DFT results

| Crystal | Symmetry | System | measured | Functional | Remark | Result |
|---|---|---|---|---|---|---|
| cubic FrRbLuInI₆ | F4̄3m, cubic | - | - | DFT (PBEsol) | - | volume per atom 47.0 Å^3/atom |
| spinel CdIn2O4 | Fd-3m | +1% uniaxial strain along [001] | - | vdW-DF-cx | - | strain energy E_s 0.278 meV atom⁻¹; uniaxial stress (+ tensile, − compressive) 0.649 GPa |
| monoclinic Na₂LaBiTe₄ | P2/m, monoclinic | - | - | OFR2 | - | enthalpy of formation -1.05 eV per atom |
| tetragonal Mn₃Co₄Si | I4/mmm, tetragonal | - | - | r2SCAN meta-GGA | - | enthalpy of formation -0.33 eV per atom |
| cubic BeTe | F4̄3m, cubic | +2.4% biaxial strain parallel to (110) | unstrained BeTe (zinc blende, F-43m): smallest direct gap 4.1 eV (300 K, optical reflection) | r2SCAN+D3(BJ) | - | calculated minimum direct energy gap 3.711 eV |
| Al3BP3Sb | Amm2 | - | - | PET-OMat-S (machine-learned potential) | - | G_H 48.60 GPa; Hill Young's modulus E_H 121.7 GPa; Poisson's ratio ν_H in the Hill approximation 0.252; empirically estimated Vickers hardness 7.339 GPa; longitudinal wave velocity of the polycrystalline aggregate 6.847 km s⁻¹; transverse elastic wave velocity in the polycrystal 3.943 km s⁻¹ |
| hexagonal ordered ZnS₀.₅Se₀.₅ | P6₃mc, hexagonal | - | - | DFT (PBEsol) | - | volume per atom 20.7 Å^3/atom |
| rhombohedral Na₂GeTeO₆ | R3̄, rhombohedral | constrained to the Na₂TiTeO₆ lattice | - | CAM-B3LYP+SOC | without LO-TO splitting | maximum zone-center phonon frequency (no LO-TO splitting) 822 cm^-1 |
| La2Hf2O5Se2 | I4/mmm | - | - | DD-RSH-CAM | - | calculated E_g 3.30 eV |
| orthorhombic K₂TiRuO₆ | Amm2, orthorhombic | - | - | DFT (PBEsol) | - | Debye temperature from elastic constants 434.3 K |
| Ba2Sr2Cu | P4/mmm | - | - | DFT-LDA | - | density of electronic states g(E) within roughly 0.2 eV on either side of the Fermi level 1.055 states/eV per atom |
| cubic MgTiAuPt | F4̄3m, cubic | - | - | DFT (PBEsol) | - | Poisson's ratio ν_H in the Hill approximation 0.371; longitudinal wave velocity of the polycrystalline aggregate 4.168 km s⁻¹; transverse elastic wave velocity in the polycrystal 1.886 km s⁻¹; Debye temperature from elastic constants 250.8 K |
| orthorhombic Pb₂ZnS₃ | Cmcm, orthorhombic | - | - | TPSSh | - | calculated minimum direct energy gap 1.796 eV |
| tetragonal Nb₂Si | I4/mcm, tetragonal | constrained to the Mo₂Si lattice | - | LDA (VWN) | - | density of electronic states g(E) within roughly 0.2 eV on either side of the Fermi level 0.671 states/eV per atom |
| trigonal SrCoO₆Br | P312, trigonal | +1% [0001] uniaxial strain | - | r2SCAN meta-GGA | - | lowest optical-branch frequency at the BZ center (negative for an imaginary mode) 122.5 cm^-1; ε_∞ (isotropic average) 5.080; static refractive index n(0) averaged over directions 2.254 |
| rhombohedral Zn₇S₅Te₂ | R3m, rhombohedral | - | - | PET-MAD-S 1.6 (machine-learned potential) | - | enthalpy of formation -0.84 eV per atom |
| trigonal Sr₂SnSe₃ | P3̄m1, trigonal | - | - | DFT (PBEsol) | - | bulk modulus 48 GPa |
| tetragonal Mg₄GeSe₅ | I4/m, tetragonal | - | - | WC | - | enthalpy of formation -1.13 eV per atom |
| tetragonal MnCo₃Ga₄ | P4/mmm, tetragonal | - | - | HISS | doubtful; without LO-TO splitting | maximum zone-center phonon frequency (no LO-TO splitting) 210 cm^-1 |
| tetragonal Ca₂SrZr₂O₇ | I4/mmm, tetragonal | - | - | r2SCAN meta-GGA | - | electron band mass 0.54 m_e |
| Nb2O5 | Ama2 | - | Nb2O5 (phase not stated): formation enthalpy -463.2 kcal/mol (298 K) | r2SCAN meta-GGA | - | enthalpy of formation -2.74 eV per atom |
| orthorhombic Mn₃FeCo₂Ni₂ | C222, orthorhombic | - | - | MEAM (force field) | - | G_H 61.29 GPa; Hill Young's modulus E_H 164.2 GPa; max. Γ phonon freq. (computed cell) 279.4 cm^-1; mixing energy relative to Mn₂CoNi and Fe₂CoNi in the I4̄m2 structure -4.148 meV atom⁻¹; Poisson's ratio ν_H in the Hill approximation 0.340; longitudinal wave velocity of the polycrystalline aggregate 5.552 km s⁻¹ |
| Zr8Sn3Ge | P422 | - | - | r2SCAN+rVV10 | - | enthalpy of formation -0.61 eV per atom |
| tetragonal Hg₂SnSiAs₄ | I4̄, tetragonal | +1% biaxial strain parallel to (001) | - | r2SCAN meta-GGA | - | lowest optical-branch frequency at the BZ center (negative for an imaginary mode) 24.26 cm^-1 |